r2SCAN+rVV10 gives Zn-Si co-doped wurtzite Al0.67Sc0.33N with 8.33% Zn and 8.33% Si on the cation sites (fully relaxed, single Al24Sc16Si4Zn4N48 SQS) a mean bond length of Al of 1.901 Å.